DFT results

Calculations on LaBi<sub>5</sub>O<sub>9</sub> in Cm, No. 8 with DFT (r2SCAN) yield a highest frozen-ion linear electro-optic coefficient of 2.23 pm/V.
With HSE06 + spin-orbit coupling, we obtain for electrons in Rb3Co(CN)6 in P21/c (remark: The electrons are so heavy that they may hop rather than move in bands, which the calculation assumes) a Seebeck coefficient at 300 K and a carrier concentration of 1e+18 cm⁻³ of -763 μV K⁻¹, a Seebeck coefficient at 300 K and a carrier concentration of 1e+19 cm⁻³ of -564 μV K⁻¹, a Seebeck coefficient at 300 K and a carrier concentration of 1e+20 cm⁻³ of -366 μV K⁻¹ and a Seebeck coefficient at 300 K and a carrier concentration of 1e+21 cm⁻³ of -165 μV K⁻¹.